Computed values

Formula  Case  Theory  Remark  Result
missing In atom near the interface of Al$_{2}$O$_{3}$ on In$_{0.5}$Ga$_{0.5}$As(001) terminated by cations  6.4 Å into the In0.5Ga0.5As from interface 2, the lower cation-terminated (001) face of In0.5Ga0.5As against Al2O3, at a site bonded to 4 As  TASK  one site in one model; a metastable level in HSE06; the same calculation in HSE06 missed its lab check  transition level above valence band of In0.5Ga0.5As (-1/-2) 0.27 eV
In vacancy near the interface of In$_{0.5}$Ga$_{0.5}$As strained in-plane to the InP(001) lattice  2.2 Å into the In0.5Ga0.5As from interface 1, at a site bonded to 4 As  TASK  one site in one model; a metastable level in HSE06; the defect moves or rebonds away from this site; not converged with the cell's size; the same calculation in HSE06 missed its lab check  transition level above valence band of In0.5Ga0.5As (+1/0) 0.64 eV